Calculated properties

PBEsol on HSE06 geometries run on a-Al₂O₃/a-In₃GaZn₂O₈ stack, O vacancy with added N (charge +1; 5.2 Å into the amorphous Al2O3 from the interface; nearest its centre are N at 0.0 Å, O at 1.5 Å and Al at 1.9 Å) in a stack (remark: atoms' shifts narrowly missed their lab check; one small model of the interface; includes a wider rearrangement of the stack) finished: initial-state O 1s binding energy shift due to the defect, for a single atom 1.5 Å from the defect centre = 2.04 eV, initial-state Al 2p binding energy shift due to the defect, for a single atom 1.9 Å from the defect centre = 0.28 eV, initial-state contribution to the defect-induced Al 2p binding-energy shift ΔE_B, averaged over 2 atoms at a distance of 2.0 Å from the defect center = -0.03 eV, initial-state ΔBE(O 1s) due to the defect (single atom, 3rd highest ΔBE of 3 site types 2.7 Å from defect center) = 0.04 eV, defect-induced ΔE_B(O 1s) (initial state, one atom 2.7 Å from the defect center, 2nd highest of 3 distinct values there) = 0.42 eV, initial-state ΔBE(O 1s) due to the defect (single atom, highest ΔBE of 3 site types 2.7 Å from defect center) = 0.72 eV
PBEsol on HSE06 geometries run on SiO₂ on 4H-SiC(0001) and (000-1) (model 3), interstitial C (charge 0; 0.4 Å into the amorphous SiO2 from the interface at the C face (000-1) of 4H-SiC; nearest its centre are C at 0.0 Å, O at 1.3 Å and C at 1.4 Å) in a stack (remark: atoms' shifts narrowly missed their lab check; one small model of the interface; a lower structure may be missing) finished: initial-state O 1s binding energy shift due to the defect, for a single atom 1.3 Å from the defect centre = 1.16 eV, initial-state C 1s binding energy shift due to the defect, for a single atom 1.4 Å from the defect centre = -1.01 eV, initial-state Si 2p binding energy shift due to the defect, for a single atom 2.1 Å from the defect centre = 0.06 eV, change in Si 2p binding energy on introducing the defect (initial-state model, single atom, lower in value of 2 kinds of site 2.5 Å from the defect centre) = -0.03 eV, initial-state Si 2p BE shift due to the defect for the atom with the higher of 2 distinct values 2.5 Å from its center = 0.06 eV, initial-state O 1s binding energy shift due to the defect, for a single atom 2.5 Å from the defect centre = -0.56 eV
PBEsol on r2SCAN geometries run on monoclinic HfO2(010) between TiN(001) electrodes with 7.5 more O per nm², N vacancy (in the electrode's outer plane; nearest its centre are O at 0.3 Å, Ti at 1.9 Å and Ti at 2.0 Å) in a stack (remark: atoms' shifts narrowly missed their lab check; one small model of the interface; includes a wider rearrangement of the stack; atoms move off their sites) finished: initial-state O 1s binding energy shift due to the defect, for a single atom 0.3 Å from the defect centre = 0.45 eV, initial-state Ti 2p binding energy shift due to the defect, for a single atom 1.9 Å from the defect centre = 0.22 eV, initial-state Ti 2p binding energy shift due to the defect, for a single atom 2.0 Å from the defect centre = 0.10 eV, initial-state Ti 2p binding energy shift due to the defect, for a single atom 2.1 Å from the defect centre = 0.00 eV, initial-state O 1s binding energy shift due to the defect, for a single atom 2.5 Å from the defect centre = 0.21 eV, initial-state N 1s binding energy shift due to the defect, for a single atom 2.6 Å from the defect centre = 0.11 eV
PBEsol on HSE06 geometries run on orthorhombic Hf₀.₅Zr₀.₅O₂(100) slab supported on non-crystalline SiO₂, O vacancy (charge +2; 1.8 Å into the orthorhombic Hf0.5Zr0.5O2 from the interface; nearest its centre are O at 2.0 Å, O at 2.0 Å and Zr at 2.1 Å) in a stack (remark: atoms' shifts narrowly missed their lab check; one small model of the interface; the alloy is an ordered stand-in) finished: change in O 1s binding energy on introducing the defect (initial-state model, single atom, lower in value of 2 kinds of site 2.0 Å from the defect centre) = 0.70 eV, initial-state O 1s BE shift due to the defect for the atom with the higher of 2 distinct values 2.0 Å from its center = 1.51 eV, initial-state Zr 3d binding energy shift due to the defect, for a single atom 2.1 Å from the defect centre = 0.71 eV, initial-state O 1s binding energy shift due to the defect, for a single atom 2.2 Å from the defect centre = 0.82 eV, initial-state Hf 4f binding energy shift due to the defect, for a single atom 2.2 Å from the defect centre = 0.69 eV, initial-state Zr 3d binding energy shift due to the defect, for a single atom 2.4 Å from the defect centre = 0.21 eV
PBEsol on HSE06 geometries run on monoclinic-phase (001) HfO₂ on top of a-SiO₂, interstitial Hf (charge -2; 1.1 Å into the amorphous SiO2 from the interface; nearest its centre are Hf at 0.0 Å, O at 1.9 Å and O at 2.0 Å) in a stack (remark: atoms' shifts narrowly missed their lab check; one small model of the interface; includes a wider rearrangement of the stack; atoms move off their sites) finished: initial-state O 1s BE shift due to the defect for the atom with the higher of 2 distinct values 3.7 Å from its center = -0.55 eV, initial-state Si 2p binding energy shift due to the defect, for a single atom 3.7 Å from the defect centre = -1.09 eV, initial-state O 1s binding energy shift due to the defect, for a single atom 3.8 Å from the defect centre = 0.14 eV
PBEsol on HSE06 geometries run on HfO2 on Si(001), Si dangling bond (backed by three Si) with added Cl (charge 0; 0.3 Å into the amorphous HfO2 from the interface; nearest its centre are Cl at 1.0 Å, Si at 1.0 Å and Si at 2.6 Å) in a stack (remark: atoms' shifts narrowly missed their lab check; one small model of the interface) finished: initial-state O 1s binding energy shift due to the defect, for a single atom 3.5 Å from the defect centre = -0.07 eV, initial-state O 1s binding energy shift due to the defect, for a single atom 3.8 Å from the defect centre = -0.02 eV, initial-state Si 2p binding energy shift due to the defect, for a single atom 3.9 Å from the defect centre = -0.02 eV, initial-state Hf 4f binding energy shift due to the defect, for a single atom 3.9 Å from the defect centre = 0.00 eV, initial-state O 1s binding energy shift due to the defect, for a single atom 3.9 Å from the defect centre = -0.01 eV, initial-state Si 2p binding energy shift due to the defect, for a single atom 4.1 Å from the defect centre = 0.02 eV
PBEsol on HSE06 geometries run on a-Al₂O₃ on (2̄01)-oriented β-Ga₂O₃, O vacancy (charge +2; 5.4 Å into the amorphous Al2O3 from the interface; nearest its centre are Al at 2.5 Å, O at 2.6 Å and O at 2.6 Å) in a stack (remark: atoms' shifts narrowly missed their lab check; one small model of the interface; the glass has partly ordered; includes a wider rearrangement of the stack; atoms move off their sites) finished: initial-state O 1s binding energy shift due to the defect, for a single atom 3.3 Å from the defect centre = 0.08 eV, initial-state ΔBE(Al 2p) due to the defect (single atom, 3rd highest ΔBE of 3 site types 3.5 Å from defect center) = 0.26 eV, defect-induced ΔE_B(Al 2p) (initial state, one atom 3.5 Å from the defect center, 2nd highest of 3 distinct values there) = 0.38 eV, initial-state ΔBE(Al 2p) due to the defect (single atom, highest ΔBE of 3 site types 3.5 Å from defect center) = 0.52 eV, initial-state O 1s binding energy shift due to the defect, for a single atom 3.5 Å from the defect centre = 0.43 eV
PBEsol on HSE06 geometries run on SiO2 on Si(001), Si dangling bond (backed by three O) with P in place of the Si (charge 0; 3.1 Å into the amorphous SiO2 from the interface; nearest its centre are P at 0.0 Å, O at 1.6 Å and O at 1.6 Å) in a stack (remark: atoms' shifts narrowly missed their lab check; one small model of the interface) finished: initial-state O 1s binding energy shift due to the defect, for a single atom 3.6 Å from the defect centre = 0.03 eV, initial-state contribution to the defect-induced O 1s binding-energy shift ΔE_B, averaged over 4 atoms at a distance of 3.8 Å from the defect center = -0.01 eV, change in O 1s binding energy on introducing the defect (initial-state model, single atom, lower in value of 2 kinds of site 3.9 Å from the defect centre) = -0.01 eV, initial-state O 1s BE shift due to the defect for the atom with the higher of 2 distinct values 3.9 Å from its center = 0.07 eV, initial-state Si 2p binding energy shift due to the defect, for a single atom 3.9 Å from the defect centre = 0.00 eV
PBEsol on HSE06 geometries run on HfO2/SiO2 on Si(110), interstitial H (charge +1; 1.0 Å into the amorphous HfO2 from the SiO2/HfO2 interface nearest the channel's lower face; nearest its centre are H at 0.0 Å, O at 1.0 Å and O at 1.9 Å) in a stack (remark: atoms' shifts narrowly missed their lab check; one small model of the interface) finished: initial-state O 1s binding energy shift due to the defect, for a single atom 1.0 Å from the defect centre = 1.64 eV, initial-state O 1s binding energy shift due to the defect, for a single atom 1.9 Å from the defect centre = 0.81 eV, initial-state Si 2p binding energy shift due to the defect, for a single atom 2.6 Å from the defect centre = 0.46 eV, initial-state O 1s binding energy shift due to the defect, for a single atom 2.7 Å from the defect centre = 0.25 eV, initial-state Hf 4f binding energy shift due to the defect, for a single atom 2.7 Å from the defect centre = 0.49 eV, initial-state Hf 4f binding energy shift due to the defect, for a single atom 2.8 Å from the defect centre = 0.68 eV
PBEsol on HSE06 geometries run on Si₄O₅N₂-covered Si(001), N vacancy (charge +1; 3.0 Å into the amorphous Si4O5N2 from the interface; nearest its centre are O at 0.1 Å, Si at 1.8 Å and Si at 1.8 Å) in a stack (remark: atoms' shifts narrowly missed their lab check; one small model of the interface; atoms move off their sites) finished: change in O 1s binding energy on introducing the defect (initial-state model, single atom, lower in value of 2 kinds of site 2.7 Å from the defect centre) = 0.85 eV, defect-induced O 1s core-level binding energy shift (initial-state approximation, mean of 2 atoms at 2.7 Å from the defect centre, higher-valued of 2 groups there) = 0.97 eV, initial-state N 1s binding energy shift due to the defect, for a single atom 2.7 Å from the defect centre = 0.71 eV, initial-state N 1s binding energy shift due to the defect, for a single atom 2.8 Å from the defect centre = 0.82 eV, initial-state Si 2p binding energy shift due to the defect, for a single atom 3.0 Å from the defect centre = 0.66 eV, initial-state O 1s binding energy shift due to the defect, for a single atom 3.1 Å from the defect centre = 0.63 eV
PBEsol on r2SCAN geometries run on TiN(001)/a-Al₂O₃/TiN(001) MIM structure with 5.2 added oxygen atoms per nm², interstitial H (2.5 Å into the amorphous Al2O3 from the electrode's outer plane; nearest its centre are H at 0.0 Å, O at 1.0 Å and O at 1.5 Å) in a stack (remark: atoms' shifts narrowly missed their lab check; one small model of the interface; the stack has a lower, rebuilt form) finished: initial-state O 1s binding energy shift due to the defect, for a single atom 3.0 Å from the defect centre = 0.34 eV, change in O 1s binding energy on introducing the defect (initial-state model, single atom, lower in value of 2 kinds of site 3.3 Å from the defect centre) = 0.05 eV, initial-state O 1s BE shift due to the defect for the atom with the higher of 2 distinct values 3.3 Å from its center = 0.38 eV, initial-state Ti 2p binding energy shift due to the defect, for a single atom 3.3 Å from the defect centre = 0.02 eV
PBEsol on HSE06 geometries run on a-Al₂O₃/a-InGaZnO₄ stack, O vacancy (charge +2; 5.1 Å into the amorphous Al2O3 from the interface; nearest its centre are O at 2.2 Å, Al at 2.2 Å and Al at 2.2 Å) in a stack (remark: atoms' shifts narrowly missed their lab check; one small model of the interface; includes a wider rearrangement of the stack) finished: change in O 1s binding energy on introducing the defect (initial-state model, single atom, lower in value of 2 kinds of site 2.6 Å from the defect centre) = 0.73 eV, initial-state O 1s BE shift due to the defect for the atom with the higher of 2 distinct values 2.6 Å from its center = 0.85 eV, initial-state O 1s binding energy shift due to the defect, for a single atom 2.7 Å from the defect centre = 0.70 eV, initial-state O 1s binding energy shift due to the defect, for a single atom 2.8 Å from the defect centre = 0.72 eV, initial-state O 1s binding energy shift due to the defect, for a single atom 3.1 Å from the defect centre = 0.54 eV, initial-state contribution to the defect-induced O 1s binding-energy shift ΔE_B, averaged over 2 atoms at a distance of 3.3 Å from the defect center = 0.42 eV
PBEsol on HSE06 geometries run on a-ZrO₂/a-Al₂O₃ stack, interstitial H (charge +1; 2.2 Å into the amorphous Al2O3 from the interface; nearest its centre are H at 0.0 Å, O at 1.0 Å and O at 1.6 Å) in a stack (remark: atoms' shifts narrowly missed their lab check; one small model of the interface; includes a wider rearrangement of the stack) finished: initial-state O 1s binding energy shift due to the defect, for a single atom 2.8 Å from the defect centre = 0.10 eV, initial-state Al 2p binding energy shift due to the defect, for a single atom 2.9 Å from the defect centre = 0.11 eV, initial-state O 1s binding energy shift due to the defect, for a single atom 2.9 Å from the defect centre = 0.18 eV, initial-state contribution to the defect-induced O 1s binding-energy shift ΔE_B, averaged over 2 atoms at a distance of 3.0 Å from the defect center = 0.20 eV, initial-state Zr 3d binding energy shift due to the defect, for a single atom 3.1 Å from the defect centre = 0.35 eV, initial-state O 1s binding energy shift due to the defect, for a single atom 3.2 Å from the defect centre = 0.01 eV
PBEsol on HSE06 geometries run on a-HfO₂/a-InGa₃Zn₂O₈ stack, C on O's site with added H (charge +4; spin moment 1 μB; 1.0 Å into the amorphous InGa3Zn2O8 from the interface; nearest its centre are O at 1.2 Å, O at 1.9 Å and C at 2.0 Å) in a stack (remark: atoms' shifts narrowly missed their lab check; one small model of the interface; includes a wider rearrangement of the stack; atoms move off their sites; a lower structure may be missing) finished: initial-state O 1s binding energy shift due to the defect, for a single atom 3.1 Å from the defect centre = 0.48 eV, initial-state O 1s binding energy shift due to the defect, for a single atom 3.3 Å from the defect centre = 0.34 eV, initial-state O 1s binding energy shift due to the defect, for a single atom 3.4 Å from the defect centre = 0.33 eV, initial-state Zn 2p binding energy shift due to the defect, for a single atom 3.5 Å from the defect centre = 0.73 eV, initial-state O 1s binding energy shift due to the defect, for a single atom 3.7 Å from the defect centre = 0.31 eV, initial-state O 1s binding energy shift due to the defect, for a single atom 4.0 Å from the defect centre = 0.33 eV
PBEsol on HSE06 geometries run on a-HfO₂/a-In₃GaZn₂O₈ stack, N on O's site with added H (charge +2; 1.6 Å into the amorphous In3GaZn2O8 from the interface; nearest its centre are H at 0.5 Å, N at 0.5 Å and O at 1.7 Å) in a stack (remark: atoms' shifts narrowly missed their lab check; one small model of the interface; includes a wider rearrangement of the stack; a lower structure may be missing) finished: initial-state O 1s binding energy shift due to the defect, for a single atom 3.4 Å from the defect centre = 0.27 eV, initial-state Hf 4f binding energy shift due to the defect, for a single atom 3.5 Å from the defect centre = 0.08 eV, initial-state O 1s binding energy shift due to the defect, for a single atom 3.5 Å from the defect centre = 0.12 eV, change in O 1s binding energy on introducing the defect (initial-state model, single atom, lower in value of 2 kinds of site 3.7 Å from the defect centre) = 0.00 eV, initial-state O 1s BE shift due to the defect for the atom with the higher of 2 distinct values 3.7 Å from its center = 0.57 eV
PBEsol on HSE06 geometries run on SiO2 on Si0.75Ge0.25(001) strained to Si, interstitial H (charge +1; 1.4 Å into the amorphous SiO2 from the interface; nearest its centre are H at 0.0 Å, O at 1.0 Å and O at 2.3 Å) in a stack (remark: atoms' shifts narrowly missed their lab check; one small model of the interface; the alloy is an ordered stand-in) finished: initial-state O 1s binding energy shift due to the defect, for a single atom 3.1 Å from the defect centre = 0.89 eV, initial-state Si 2p binding energy shift due to the defect, for a single atom 3.2 Å from the defect centre = 0.50 eV, initial-state Si 2p binding energy shift due to the defect, for a single atom 3.3 Å from the defect centre = 0.51 eV, change in O 1s binding energy on introducing the defect (initial-state model, single atom, lower in value of 2 kinds of site 3.4 Å from the defect centre) = 0.50 eV, initial-state O 1s BE shift due to the defect for the atom with the higher of 2 distinct values 3.4 Å from its center = 0.86 eV, initial-state Si 2p binding energy shift due to the defect, for a single atom 3.4 Å from the defect centre = 0.51 eV
PBEsol on HSE06 geometries run on a-SiO₂/a-InGaZnO₄ stack, O vacancy with added N (charge +3; spin moment 2 μB; 0.2 Å into the amorphous InGaZnO4 from the interface; nearest its centre are N at 0.0 Å, O at 1.2 Å and In at 2.3 Å) in a stack (remark: atoms' shifts narrowly missed their lab check; one small model of the interface; includes a wider rearrangement of the stack; atoms move off their sites) finished: initial-state O 1s binding energy shift due to the defect, for a single atom 3.5 Å from the defect centre = 0.54 eV, initial-state Si 2p binding energy shift due to the defect, for a single atom 3.6 Å from the defect centre = 1.00 eV, initial-state O 1s binding energy shift due to the defect, for a single atom 3.7 Å from the defect centre = 0.86 eV, initial-state Ga 2p binding energy shift due to the defect, for a single atom 3.8 Å from the defect centre = 0.45 eV
PBEsol on HSE06 geometries run on Al2O3 on Al0.25Ga0.75N(0001), O vacancy (charge +2; 2.9 Å into the amorphous Al2O3 from the interface at the N face (000-1) of Al0.25Ga0.75N; nearest its centre are Al at 2.2 Å, O at 2.2 Å and Al at 2.3 Å) in a stack (remark: atoms' shifts narrowly missed their lab check; one small model of the interface; the glass has partly ordered; includes a wider rearrangement of the stack; atoms move off their sites) finished: initial-state contribution to the defect-induced O 1s binding-energy shift ΔE_B, averaged over 2 atoms at a distance of 2.9 Å from the defect center = 0.77 eV, initial-state O 1s binding energy shift due to the defect, for a single atom 3.0 Å from the defect centre = -0.52 eV, change in O 1s binding energy on introducing the defect (initial-state model, single atom, lower in value of 2 kinds of site 3.1 Å from the defect centre) = 0.42 eV, initial-state O 1s BE shift due to the defect for the atom with the higher of 2 distinct values 3.1 Å from its center = 0.73 eV, initial-state O 1s binding energy shift due to the defect, for a single atom 3.2 Å from the defect centre = 0.55 eV, initial-state O 1s binding energy shift due to the defect, for a single atom 3.3 Å from the defect centre = 0.45 eV
PBEsol on HSE06 geometries run on SiO2 on Si3N4, Si dangling bond (backed by two N and one O) (charge -1; 0.2 Å into the amorphous Si3N4 from the interface; nearest its centre are Si at 0.0 Å, O at 1.7 Å and N at 1.7 Å) in a stack (remark: atoms' shifts narrowly missed their lab check; one small model of the interface) finished: initial-state O 1s binding energy shift due to the defect, for a single atom 3.1 Å from the defect centre = -0.38 eV, change in N 1s binding energy on introducing the defect (initial-state model, single atom, lower in value of 2 kinds of site 3.2 Å from the defect centre) = -2.14 eV, initial-state N 1s BE shift due to the defect for the atom with the higher of 2 distinct values 3.2 Å from its center = -0.60 eV, change in O 1s binding energy on introducing the defect (initial-state model, single atom, lower in value of 2 kinds of site 3.2 Å from the defect centre) = -0.69 eV, initial-state O 1s BE shift due to the defect for the atom with the higher of 2 distinct values 3.2 Å from its center = -0.57 eV, change in Si 2p binding energy on introducing the defect (initial-state model, single atom, lower in value of 2 kinds of site 3.3 Å from the defect centre) = -1.26 eV
PBEsol on r2SCAN geometries run on monoclinic HfO2(010) between W(110) electrodes with 5.6 more O per nm², interstitial O (1.5 Å into the monoclinic HfO2(010) from the electrode's outer plane; nearest its centre are O at 0.0 Å, Hf at 2.0 Å and W at 2.0 Å) in a stack (remark: atoms' shifts narrowly missed their lab check; one small model of the interface) finished: initial-state O 1s binding energy shift due to the defect, for a single atom 3.4 Å from the defect centre = 0.01 eV, initial-state O 1s binding energy shift due to the defect, for a single atom 3.5 Å from the defect centre = -0.07 eV, initial-state O 1s binding energy shift due to the defect, for a single atom 3.6 Å from the defect centre = 0.08 eV, initial-state W 4f binding energy shift due to the defect, for a single atom 3.6 Å from the defect centre = 0.02 eV
PBEsol on HSE06 geometries run on a-Al₂O₃/a-InGa₃Zn₂O₈ stack, Hf on Ga's site with added H (charge +2; 2.5 Å into the amorphous InGa3Zn2O8 from the interface; nearest its centre are O at 1.9 Å, H at 1.9 Å and Hf at 1.9 Å) in a stack (remark: atoms' shifts narrowly missed their lab check; one small model of the interface; includes a wider rearrangement of the stack) finished: initial-state O 1s binding energy shift due to the defect, for a single atom 1.9 Å from the defect centre = 0.23 eV, initial-state O 1s binding energy shift due to the defect, for a single atom 2.0 Å from the defect centre = 0.27 eV, initial-state O 1s binding energy shift due to the defect, for a single atom 2.1 Å from the defect centre = 0.05 eV, initial-state Ga 2p binding energy shift due to the defect, for a single atom 2.5 Å from the defect centre = 0.25 eV, change in O 1s binding energy on introducing the defect (initial-state model, single atom, lower in value of 2 kinds of site 2.6 Å from the defect centre) = 0.49 eV, initial-state O 1s BE shift due to the defect for the atom with the higher of 2 distinct values 2.6 Å from its center = 1.45 eV
PBEsol on r2SCAN geometries run on amorphous Al₂O₃ film with Mo(110) top and bottom electrodes and 6.2 × 10¹⁴ cm⁻² of extra oxygen, interstitial N (1.3 Å outside the electrode's outer plane; nearest its centre are N at 0.0 Å, Al at 1.9 Å and Mo at 2.0 Å) in a stack (remark: atoms' shifts narrowly missed their lab check; one small model of the interface; the stack has a lower, rebuilt form; includes a wider rearrangement of the stack) finished: initial-state O 1s BE shift due to the defect for the atom with the higher of 2 distinct values 2.8 Å from its center = -0.28 eV, initial-state O 1s binding energy shift due to the defect, for a single atom 3.0 Å from the defect centre = -0.04 eV, change in O 1s binding energy on introducing the defect (initial-state model, single atom, lower in value of 2 kinds of site 3.1 Å from the defect centre) = -0.60 eV, defect-induced O 1s core-level binding energy shift (initial-state approximation, mean of 2 atoms at 3.1 Å from the defect centre, higher-valued of 2 groups there) = -0.06 eV, initial-state Mo 3d binding energy shift due to the defect, for a single atom 3.2 Å from the defect centre = -0.05 eV, initial-state O 1s binding energy shift due to the defect, for a single atom 3.4 Å from the defect centre = -0.24 eV
PBEsol on HSE06 geometries run on HfO2/SiO2 on Si0.75Ge0.25(001) strained to Si, Si dangling bond (backed by two Ge and one O) with Sb in place of the Si (charge 0; at the Si0.75Ge0.25/SiO2 interface at the channel's lower face; nearest its centre are Sb at 0.0 Å, O at 2.0 Å and Ge at 2.6 Å) in a stack (remark: atoms' shifts narrowly missed their lab check; one small model of the interface; the alloy is an ordered stand-in) finished: initial-state O 1s binding energy shift due to the defect, for a single atom 4.1 Å from the defect centre = 0.02 eV, initial-state contribution to the defect-induced Si 2p binding-energy shift ΔE_B, averaged over 2 atoms at a distance of 4.1 Å from the defect center = -0.03 eV, initial-state Ge 2p binding energy shift due to the defect, for a single atom 4.1 Å from the defect centre = 0.01 eV, initial-state Si 2p binding energy shift due to the defect, for a single atom 4.2 Å from the defect centre = 0.02 eV, initial-state O 1s binding energy shift due to the defect, for a single atom 4.2 Å from the defect centre = 0.01 eV, initial-state contribution to the defect-induced O 1s binding-energy shift ΔE_B, averaged over 2 atoms at a distance of 4.3 Å from the defect center = 0.00 eV
PBEsol on HSE06 geometries run on a-Al₂O₃/a-InGaZn₄O₇ stack, O vacancy (charge 0; 5.1 Å into the amorphous Al2O3 from the interface; nearest its centre are Al at 1.4 Å, Al at 1.7 Å and Al at 1.7 Å) in a stack (remark: atoms' shifts narrowly missed their lab check; one small model of the interface) finished: change in O 1s binding energy on introducing the defect (initial-state model, single atom, lower in value of 2 kinds of site 2.7 Å from the defect centre) = 0.03 eV, initial-state O 1s BE shift due to the defect for the atom with the higher of 2 distinct values 2.7 Å from its center = 0.20 eV, change in O 1s binding energy on introducing the defect (initial-state model, single atom, lower in value of 2 kinds of site 3.0 Å from the defect centre) = -0.06 eV, initial-state O 1s BE shift due to the defect for the atom with the higher of 2 distinct values 3.0 Å from its center = 0.06 eV, initial-state O 1s binding energy shift due to the defect, for a single atom 3.2 Å from the defect centre = 0.02 eV, initial-state O 1s binding energy shift due to the defect, for a single atom 3.3 Å from the defect centre = 0.09 eV
PBEsol on r2SCAN geometries run on TiN(001)/monoclinic ZrO₂(010)/TiN(001) capacitor with excess oxygen (5.5 atoms/nm²), interstitial H (2.0 Å into the monoclinic ZrO2(010) from the electrode's outer plane; nearest its centre are H at 0.0 Å, O at 1.0 Å and O at 2.1 Å) in a stack (remark: atoms' shifts narrowly missed their lab check; one small model of the interface) finished: initial-state O 1s binding energy shift due to the defect, for a single atom 1.0 Å from the defect centre = 0.67 eV, initial-state O 1s binding energy shift due to the defect, for a single atom 2.1 Å from the defect centre = 0.06 eV, initial-state Ti 2p binding energy shift due to the defect, for a single atom 2.4 Å from the defect centre = -0.09 eV, initial-state N 1s binding energy shift due to the defect, for a single atom 2.5 Å from the defect centre = 0.03 eV, initial-state Zr 3d binding energy shift due to the defect, for a single atom 2.6 Å from the defect centre = 0.17 eV, initial-state contribution to the defect-induced O 1s binding-energy shift ΔE_B, averaged over 2 atoms at a distance of 2.8 Å from the defect center = 0.01 eV
PBEsol on HSE06 geometries run on a-Al₂O₃/a-SiO₂ stack, O vacancy (charge +2; 1.7 Å into the amorphous SiO2 from the interface; nearest its centre are O at 2.6 Å, O at 2.6 Å and Si at 2.8 Å) in a stack (remark: atoms' shifts narrowly missed their lab check; one small model of the interface; atoms move off their sites; not converged with the cell's size) finished: initial-state O 1s binding energy shift due to the defect, for a single atom 2.9 Å from the defect centre = 0.69 eV, initial-state Si 2p binding energy shift due to the defect, for a single atom 2.9 Å from the defect centre = 1.87 eV, initial-state contribution to the defect-induced O 1s binding-energy shift ΔE_B, averaged over 2 atoms at a distance of 3.0 Å from the defect center = 1.48 eV, initial-state Si 2p binding energy shift due to the defect, for a single atom 3.3 Å from the defect centre = 0.74 eV, initial-state O 1s binding energy shift due to the defect, for a single atom 3.4 Å from the defect centre = 0.54 eV, initial-state Si 2p binding energy shift due to the defect, for a single atom 3.5 Å from the defect centre = 1.07 eV
PBEsol on HSE06 geometries run on a-HfO₂/a-InGaZnO₄ stack, O vacancy with added F (charge +1; 0.8 Å into the amorphous InGaZnO4 from the interface; nearest its centre are F at 0.0 Å, Zn at 2.0 Å and Ga at 2.1 Å) in a stack (remark: atoms' shifts narrowly missed their lab check; one small model of the interface; includes a wider rearrangement of the stack; atoms move off their sites) finished: change in O 1s binding energy on introducing the defect (initial-state model, single atom, lower in value of 2 kinds of site 3.8 Å from the defect centre) = -0.25 eV, initial-state O 1s BE shift due to the defect for the atom with the higher of 2 distinct values 3.8 Å from its center = 0.41 eV, initial-state In 3d binding energy shift due to the defect, for a single atom 3.9 Å from the defect centre = 0.37 eV, initial-state Zn 2p binding energy shift due to the defect, for a single atom 4.0 Å from the defect centre = 0.35 eV
PBEsol on HSE06 geometries run on SiO₂/Si₀.₅Ge₀.₅(001) strained to Si, interstitial H (charge +1; 4.8 Å into the amorphous SiO2 from the interface; nearest its centre are H at 0.0 Å, O at 1.0 Å and O at 1.4 Å) in a stack (remark: atoms' shifts narrowly missed their lab check; one small model of the interface; the alloy is an ordered stand-in) finished: initial-state O 1s binding energy shift due to the defect, for a single atom 3.3 Å from the defect centre = 1.05 eV, initial-state contribution to the defect-induced O 1s binding-energy shift ΔE_B, averaged over 3 atoms at a distance of 3.4 Å from the defect center = 0.92 eV
PBEsol on r2SCAN geometries run on a-HfO₂/a-SiO₂ capacitor with TiN(001) top and bottom electrodes and an extra 1.7 O atoms per nm², O vacancy (2.1 Å into the amorphous HfO2 from the electrode's outer plane; nearest its centre are N at 0.1 Å, Hf at 1.9 Å and Ti at 2.0 Å) in a stack (remark: atoms' shifts narrowly missed their lab check; one small model of the interface; includes a wider rearrangement of the stack; atoms move off their sites) finished: initial-state contribution to the defect-induced O 1s binding-energy shift ΔE_B, averaged over 2 atoms at a distance of 2.9 Å from the defect center = -0.01 eV, change in N 1s binding energy on introducing the defect (initial-state model, single atom, lower in value of 2 kinds of site 3.1 Å from the defect centre) = -0.08 eV, initial-state N 1s BE shift due to the defect for the atom with the higher of 2 distinct values 3.1 Å from its center = 0.07 eV, initial-state O 1s binding energy shift due to the defect, for a single atom 3.1 Å from the defect centre = -0.03 eV, initial-state O 1s binding energy shift due to the defect, for a single atom 3.2 Å from the defect centre = -0.04 eV, initial-state O 1s binding energy shift due to the defect, for a single atom 3.3 Å from the defect centre = 0.02 eV
PBEsol on r2SCAN geometries run on TiN(111)–orthorhombic Hf₀.₅Zr₀.₅O₂–TiN(111) sandwich structure with its oxygen content raised by 5.6 atoms/nm², Al on Hf's site (3.1 Å into the orthorhombic Hf0.5Zr0.5O2 from the electrode's outer plane that the polarization points towards; nearest its centre are Al at 0.0 Å, O at 1.8 Å and O at 1.9 Å) in a stack (remark: atoms' shifts narrowly missed their lab check; one small model of the interface; the oxide has a head-to-head domain wall) finished: initial-state O 1s binding energy shift due to the defect, for a single atom 3.1 Å from the defect centre = -0.57 eV, initial-state O 1s binding energy shift due to the defect, for a single atom 3.2 Å from the defect centre = -0.30 eV, initial-state Ti 2p binding energy shift due to the defect, for a single atom 3.2 Å from the defect centre = 0.21 eV, initial-state Zr 3d binding energy shift due to the defect, for a single atom 3.4 Å from the defect centre = 0.15 eV, initial-state Hf 4f binding energy shift due to the defect, for a single atom 3.6 Å from the defect centre = -0.14 eV, defect-induced O 1s core-level binding energy shift (initial-state approximation, mean of 2 atoms at 3.7 Å from the defect centre, lower-valued of 2 groups there) = 0.00 eV